Simulation summary

Q: What does r2SCAN+rVV10 give for perovskite-phase SrTiO3 with Pb occupying 4 of the Sr sites in 8 formula units (stress-free P42mc structure, one SQS configuration) (remark: not checked against measurements)?
A: The effective coordination number of Pb is 9.3, the largest displacement of Pb from its ideal site is 0.37 Å, the mean bond length of Ti is 1.936 Å, the shortest bond of Ti is 1.812 Å, the effective coordination number of Ti is 5.4 and the largest displacement of Ti from its ideal site is 0.21 Å.